Simulation summary

[DFT-PBEsol] Li2In3Ge3 in Imm2: bulk modulus = 47 GPa